Simulation summary

crystal & symmetry & functional & result \\
\hline
AuSbAs & P2$_1$3, no. 198 & r²SCAN & 5d-projected electron count per Au site in the occupied bands 9.5; occupied Au 5d band center relative to the Fermi level -5.48 eV; 5s-projected electron count per Sb site in the occupied bands 1.8; occupied Sb 5s band center relative to the Fermi level -9.38 eV; 5p-projected electron count per Sb site in the occupied bands 3.2; occupied Sb 5p band center relative to the Fermi level -3.59 eV \\
Li3Pu2HfSe6 & C2/m & r²SCAN & 6d-projected electron count per Pu site in the occupied bands 2.0; 5f-projected electron count per Pu site in the occupied bands 5.5; occupied Pu 5f band center relative to the Fermi level -0.94 eV; 5d-projected electron count per Hf site in the occupied bands 2.6; 4p-projected electron count per Se site in the occupied bands 4.7; occupied Se 4p band center relative to the Fermi level -3.82 eV \\
Ir$_2$AgF$_{11}$ & I4/mcm, no. 140 & r²SCAN & 4d-projected electron count per Ag site in the occupied bands 9.9; occupied Ag 4d band centre relative to the VBM -0.88 eV; 5d-projected electron count per Ir site in the occupied bands 6.1; occupied Ir 5d band centre relative to the VBM -4.64 eV; 2p-projected electron count per F site in the occupied bands 5.5; occupied F 2p band centre relative to the VBM -4.39 eV \\
C$_{10}$H$_{14}$CuN$_2$O$_6$Se & P$\bar{1}$, no. 2 & r²SCAN+rVV10 & 2p-projected electron count per N site in the occupied bands 3.4; occupied N 2p band centre relative to the VBM -5.14 eV; 1s-projected electron count per H site in the occupied bands 0.5; occupied H 1s band centre relative to the VBM -6.58 eV; 3d-projected electron count per Cu site in the occupied bands 9.2; occupied Cu 3d band centre relative to the VBM -2.04 eV \\
AlAgCuY & F$\bar{4}$3m, no. 216 & r²SCAN & 4d-projected electron count per Y site in the occupied bands 2.5; occupied Y 4d band center relative to the Fermi level -2.34 eV; 3d-projected electron count per Cu site in the occupied bands 9.7; occupied Cu 3d band center relative to the Fermi level -2.95 eV; 4d-projected electron count per Ag site in the occupied bands 9.7; occupied Ag 4d band center relative to the Fermi level -5.47 eV \\
SnPd$_2$Hf$_2$ & P4/mbm, no. 127 & r²SCAN & 5d-projected electron count per Hf site in the occupied bands 2.9; occupied Hf 5d band center relative to the Fermi level -2.87 eV; 4d-projected electron count per Pd site in the occupied bands 9.2; occupied Pd 4d band center relative to the Fermi level -4.25 eV; 5s-projected electron count per Sn site in the occupied bands 1.3; occupied Sn 5s band center relative to the Fermi level -8.12 eV \\
C$_8$H$_{19}$N$_3$O$_2$SSn$_2$ & P$\bar{1}$, no. 2 & r²SCAN+rVV10 & 5p-projected electron count per Sn site in the occupied bands 1.2; occupied Sn 5p band centre relative to the VBM -3.81 eV; 2p-projected electron count per C site in the occupied bands 3.1; occupied C 2p band centre relative to the VBM -5.06 eV; 2p-projected electron count per O site in the occupied bands 4.9; occupied O 2p band centre relative to the VBM -3.51 eV \\
Mn$_2$AgTe$_4$ & Fd$\bar{3}$m, no. 227 & r²SCAN+rVV10 & 4d-projected electron count per Ag site in the occupied bands 9.8; occupied Ag 4d band center relative to the Fermi level -4.57 eV; 3d-projected electron count per Mn site in the occupied bands 5.4; occupied Mn 3d band center relative to the Fermi level -3.55 eV; 5s-projected electron count per Te site in the occupied bands 1.9; occupied Te 5s band center relative to the Fermi level -11.41 eV \\
C$_7$H$_{10}$N$_2$O$_5$ & P2$_1$, no. 4 & r²SCAN+rVV10 & 2p-projected electron count per N site in the occupied bands 3.5; occupied N 2p band centre relative to the VBM -5.16 eV \\
InMgCa$_4$ & C2/m, no. 12 & r²SCAN & 5s-projected electron count per In site in the occupied bands 1.7; occupied In 5s band center relative to the Fermi level -5.21 eV; 5p-projected electron count per In site in the occupied bands 3.5; occupied In 5p band center relative to the Fermi level -1.36 eV \\
Bi$_2$Ti$_4$P & I4/mcm, no. 140 & r²SCAN & 3d-projected electron count per Ti site in the occupied bands 3.1; occupied Ti 3d band center relative to the Fermi level -1.52 eV; 6s-projected electron count per Bi site in the occupied bands 1.7; occupied Bi 6s band center relative to the Fermi level -11.31 eV; 6p-projected electron count per Bi site in the occupied bands 3.7; occupied Bi 6p band center relative to the Fermi level -3.00 eV \\
CuMg$_2$Ca & Cmcm, no. 63 & r²SCAN & 3d-projected electron count per Cu site in the occupied bands 9.9; occupied Cu 3d band center relative to the Fermi level -3.07 eV \\
Rh$_5$HfMg$_2$B$_2$ & P4/mbm, no. 127 & r²SCAN & 5d-projected electron count per Hf site in the occupied bands 2.9; occupied Hf 5d band center relative to the Fermi level -3.04 eV; 4d-projected electron count per Rh site in the occupied bands 8.4; occupied Rh 4d band center relative to the Fermi level -2.97 eV; 2p-projected electron count per B site in the occupied bands 2.5; occupied B 2p band center relative to the Fermi level -4.56 eV \\
AuK$_5$O$_2$ & Cmcm, no. 63 & r²SCAN+rVV10 & 3p-projected electron count per K site in the occupied bands 6.0; occupied K 3p band centre relative to the VBM -13.49 eV; 5d-projected electron count per Au site in the occupied bands 9.9; occupied Au 5d band centre relative to the VBM -3.26 eV; 2p-projected electron count per O site in the occupied bands 5.3; occupied O 2p band centre relative to the VBM -0.28 eV \\
UCl3·6H2O & P2/c & r²SCAN+rVV10 & 1s-projected electron count per H site in the occupied bands 0.4; occupied H 1s band centre relative to the VBM -10.57 eV; 3p-projected electron count per Cl site in the occupied bands 5.6; occupied Cl 3p band centre relative to the VBM -4.88 eV \\
ZnRu$_2$U & P4/mmm, no. 123 & r²SCAN & 3d-projected electron count per Zn site in the occupied bands 9.9; occupied Zn 3d band center relative to the Fermi level -7.56 eV \\